First-principles data

Compound; Space group; Method; Result
CsRb2TcO4; I-4; HISS; volume per atom 22.7 Å³/atom
Ga3In2As4Sb; R3m; r²SCAN; "lowest Γ-point phonon frequency excluding acoustic modes (imaginary reported as negative) 30.53 cm^-1; average lattice thermal conductivity at 300 K 10.84 W/(m·K); κ_lat ⊥ c at 300 K 12.79 W/(m·K); orientation-averaged phonon thermal conductivity at 300 K for isotopically pure material 10.93 W/(m·K)"